First-principles data

With one-shot HSE06 on r2SCAN+rVV10 orbitals and geometries, we obtain for a free-standing (101) slab of polar orthorhombic (Pca21) Hf0.5Zr0.5O2 with 8 cation layers (polar axis c, Hf and Zr in alternate planes, in-plane lattice relaxed, with areas as cut, with 1 × (OH⁻ added on the positive face and H⁺ added on the negative face) per 37 Å² cell) (remark: not checked against measurements; rough, as the bare film leaves this phase) an energy of reaction of the pristine film with H2O, per charge pair formed on its faces (negative if exothermic) of 0.279 eV. Calculations on O interstitial in an amorphous Al2O3 stack between TaN(001) electrodes with 4.8 nm⁻² excess O (8.8 Å from the electrode's outer plane at interface 2, in the amorphous Al2O3, 8.0×10¹³ per cm²) with hybrid DFT (HSE06) (remark: one site in one model; includes a wider rearrangement of the stack; a lone defect's would differ; only one void was searched; not checked against measurements) yield a defect formation energy at the electrode Fermi level, referenced to O2 molecules of -2.32 eV. Calculations on Ca-Ti co-doped wurtzite AlN with 16.7% Ca and 16.7% Ti on the cation sites (stress-free, one quasi-random Al32Ca8Ti8N48 cell, single domain) with DFT (LDA) (remark: the same calculation in r2SCAN+rVV10 missed its lab check) yield a piezoelectric tensor component d33 of 13.0 pm/V, a piezoelectric tensor component d31 of -5.2 pm/V, a piezoelectric tensor component d15 of -3.9 pm/V and a film piezoelectric modulus d33,f under substrate clamping, along c of 7.58 pm/V. Calculations on the gas-phase dissociative electron attachment e⁻ + WHF2 → WF2⁻ + H with CCSD(T)//ωB97X-D3(BJ) (remark: not checked against measurements; a ground state's spin is unsure) yield a 0 K thermochemical limit for the reaction of 1.44 eV.